At the r2SCAN+rVV10 level, Cs3ScPo3 (space group C2/m) shows a main component V_zz of the EFG tensor at Sc of 2.38 ×10²¹ V/m², a η of the EFG at Sc of 0.01, a modulus of the scandium nuclear quadrupole coupling e²Qq/h of 12.7 MHz and a max. NQR freq. (Sc) of 2.71 MHz.
At the r²SCAN level, Na2CaPaS4 (space group P2/m) shows a main component V_zz of the EFG tensor at Ca of 1.04 ×10²¹ V/m², a η of the EFG at Ca of 0.07, a modulus of the calcium nuclear quadrupole coupling e²Qq/h of 1.03 MHz and a max. NQR freq. (Ca) of 0.221 MHz.
According to r2SCAN+rVV10, Bi2Cu2Al2S3Cl8 (space group P63/m) has a main component V_zz of the EFG tensor at Bi of -30.2 ×10²¹ V/m², a η of the EFG at Bi of 0.00, a modulus of the bismuth nuclear quadrupole coupling e²Qq/h of 309 MHz, a max. NQR freq. (Bi) of 51.4 MHz, a main component V_zz of the EFG tensor at Al of -1.45 ×10²¹ V/m² and a η of the EFG at Al of 0.00.
According to r²SCAN, HfZrAg2Ge4 (space group P4mm) has a main component V_zz of the EFG tensor at Hf of 2.70 ×10²¹ V/m², a η of the EFG at Hf of 0.00, a modulus of the hafnium nuclear quadrupole coupling e²Qq/h of 220 MHz, a max. NQR freq. (Hf) of 47.2 MHz, a main component V_zz of the EFG tensor at Zr of 2.05 ×10²¹ V/m² and a η of the EFG at Zr of 0.00.
At the r²SCAN level, Sm2Co17H3 (space group R-3m) shows a main component V_zz of the EFG tensor at H of -0.15 ×10²¹ V/m², a η of the EFG at H of 0.37, a modulus of the hydrogen nuclear quadrupole coupling e²Qq/h of 0.011 MHz and a max. NQR freq. (H) of 0.009 MHz.
At the r²SCAN level, La7Ru2Sn2 (space group Imm2) shows a main component V_zz of the EFG tensor at Sn of -6.91 ×10²¹ V/m² and a η of the EFG at Sn of 0.80.
According to r²SCAN, La2ScSnO (space group P4/mmm) has a main component V_zz of the EFG tensor at La of -3.45 ×10²¹ V/m², a η of the EFG at La of 0.46, a modulus of the lanthanum nuclear quadrupole coupling e²Qq/h of 17.2 MHz, a max. NQR freq. (La) of 3.60 MHz, a main component V_zz of the EFG tensor at Sc of -6.22 ×10²¹ V/m² and a η of the EFG at Sc of 0.00.
According to r2SCAN+U, Pb2TiVO6 (space group I4mm) has a main component V_zz of the EFG tensor at Pb of -16.1 ×10²¹ V/m², a η of the EFG at Pb of 0.36, a main component V_zz of the EFG tensor at Ti of 1.58 ×10²¹ V/m², a η of the EFG at Ti of 0.00, a modulus of the titanium nuclear quadrupole coupling e²Qq/h of 9.43 MHz and a max. NQR freq. (Ti) of 2.02 MHz.